DFT results

[N12] Ru5Rh [P-6m2], neutral ruthenium vacancy defect (VRu) (site 1 of 3), 54-atom cell, Rh-rich (remark: doubtful: it includes the strain energy of another functional's geometry): E_form = 3.13 eV
[r2SCAN meta-GGA] Mo8Rh4Al3Ni [I4/mmm]: atomic volume = 14.6 Å3/atom
[AM05] Ca2Sc2AlSe6 [C2/m] (remark: doubtful: it includes the strain energy of another functional's geometry): ΔH_f = -1.56 eV/atom
[PET-OMAD-S (machine-learned potential)] NbV2W3Mo6 [Cmmm]: Voigt–Reuss–Hill shear modulus = 85.30 GPa, Hill-averaged Young's modulus = 229.0 GPa, Poisson's ratio (Hill) = 0.343, longitudinal sound speed in the polycrystalline material = 5.444 km s⁻¹, polycrystalline transverse sound velocity = 2.664 km s⁻¹, Debye temperature from elastic wave velocities = 359.4 K
[r2SCAN meta-GGA] WFe5Al4(101) surface [P4/mmm], 11.3 Å film (remark: doubtful): calculated band gap = 0.00 eV
[r2SCAN meta-GGA] Sn2Ge5Se2Te5 [Cm], neutral Sn-on-Ge antisite (site 4 of 5), 42-atom cell, from the pure elements: E_form = -0.38 eV
[r2SCAN meta-GGA] Sr2OTe(110) surface [Cmcm], 12.2 Å film: conduction band minimum below the vacuum level = 2.31 eV
[PET-OMAD-S (machine-learned potential)] HfW2RuO8 [Cmm2]: softest optical mode frequency at q = 0 (negative if unstable) = 116.8 1/cm
[PET-MAD-S 1.6 (machine-learned potential)] LaY5As5P [Cm]: Voigt–Reuss–Hill shear modulus = 52.72 GPa, Hill-averaged Young's modulus = 127.5 GPa, highest Γ-point phonon frequency of the simulation cell = 252.4 1/cm, mixing energy relative to LaY5As6 and LaY5P6 in the C2/m structure = 0.014 meV atom⁻¹, Poisson's ratio (Hill) = 0.209, longitudinal sound speed in the polycrystalline material = 5.132 km s⁻¹
[PET-OMat-S (machine-learned potential)] TaNi6Ga [P4/mmm], Nb substituting for Ta, 1 in 4: ΔE_sub = 0.39 eV
[HSE06 hybrid DFT] WMo4S4Se6, arsenic substituting for sulfur (AsS) (site 4 of 4) in a sheet, 12.5% As (remark: doubtful: the k-mesh, or the interpolation on it, may be too coarse): work function Φ = 5.94 eV
[DFT (PBEsol)] FeSb2(010) surface [Pnnm], 16.1 Å film: work function Φ = 4.69 eV
[BEEF-vdW] Li2Cu2TeO6 [C2/m] (remark: doubtful): calculated largest eigenvalue gap in the neighborhood of the Fermi level = 0.972 eV
[r2SCAN meta-GGA] CuSbF6 [Fm-3m], neutral F vacancy, 32-atom cell, from the pure elements: E_form = 2.53 eV
[r²SCAN+SOC] RuPt8 [I4/mmm], (110) surface, 5.9 Å film (remark: doubtful: it includes the strain energy of another functional's geometry): surface energy per unit area = 1.94 J/m²
[HSEsol] Pd2Ag2Al [I4/mmm], (110) surface, 8.2 Å film (remark: doubtful: it includes the strain energy of another functional's geometry): surface energy per unit area = 1.39 J/m²
[HSEsol] Cs2AuH5(100) surface [I4mm], 6.2 Å film: calculated band gap = 2.63 eV
[DFT (PBEsol)] Mg3Ir3ZnGa2 [P-62m], Ag substituting for Ir, 1 in 9: ΔE_sub = 0.83 eV
[PET-OMat-S (machine-learned potential)] La6InSn2 [P-62m]: C44 = 20.35 GPa, Poisson's ratio (Hill) = 0.359, longitudinal sound speed in the polycrystalline material = 2.874 km s⁻¹, polycrystalline transverse sound velocity = 1.349 km s⁻¹, Debye temperature from elastic wave velocities = 139.6 K
[PET-OMat-S (machine-learned potential)] NaLi2CrO4(100) surface [I-42m], 5.0 Å film: surface energy per unit area = 0.63 J/m²
[r2SCAN meta-GGA] CdZn3Se2Te2 [Pmm2], neutral zinc vacancy defect (VZn) (next to 4 Te), 32-atom cell: average outward relaxation of the first-neighbor shell around the defect = -0.192 Å, maximum displacement of a host atom from its unrelaxed position = 0.206 Å
[r²SCAN+D3(BJ)-ATM] Hf2Si [I4/mcm], magnesium substituting for silicon (MgSi), 1 in 8: electronic density of states near the Fermi level (within about 0.4 eV) = 0.511 states/eV per atom
[DFT-LDA] Fe3B2 [P4/mbm]: electronic density of states near the Fermi level (within about 0.2 eV) = 0.853 states/eV per atom, spin polarization around the Fermi energy = -27.10 %, maximum local spin moment = 1.776 μ_B
[vdW-DF2] ordered MoAs0.75P0.25 [Pm]: electronic density of states near the Fermi level (within about 0.4 eV) = 0.659 states/eV per atom
[LAK] Ti2Ta3Ge3 [P63/mcm] (remark: doubtful: a reported test of magnetic order or of stability may not show what is said of it): electronic density of states near the Fermi level (within about 0.4 eV) = 0.693 states/eV per atom
[PET-MAD-S 1.6 (machine-learned potential)] SrPt4Ge12 [Im-3], Si substituting for Ge, 1 in 24: ΔE_sub = -0.08 eV
[HSE06 hybrid DFT] LaGe2TaO8 [I-4], barium substituting for lanthanum (BaLa), 1 in 4: net μ_spin per cell = 1 μ_B, maximum local spin moment = 0.233 μ_B
[vdW-DF3-opt1] Au3Sb2(11-20) surface [R-3m], 4.0 Å film: work function Φ = 4.81 eV
[DFT (PBEsol)] Pr2O2Te [I4/mmm]: maximum local spin moment = 1.883 μ_B
[WC] Cd5ZnSe5Te [Pmm2], antimony substituting for cadmium (SbCd) (site 5 of 5), 1 in 10 (remark: doubtful: it includes the strain energy of another functional's geometry): ΔE_sub = 2.30 eV
[r2SCAN meta-GGA] CuSnZnMnSe4 [C2]: electronic density of states near the Fermi level (within about 0.4 eV) = 0.195 states/eV per atom, spin polarization around the Fermi energy = -10.55 %, maximum local spin moment = 4.211 μ_B
[DFT-LDA] AgCu4In [F-43m], neutral Cu-on-Ag antisite, 24-atom cell: electronic density of states near the Fermi level (within about 0.4 eV) = 0.345 states/eV per atom